First-principles data

Compound, Symmetry, Theory, Remark, CBM effective mass [m₀]
Nd2Si3O9, P63/mcm, "HSE06 with spin-orbit coupling where it matters, over all directions", without spin-orbit coupling, 0.64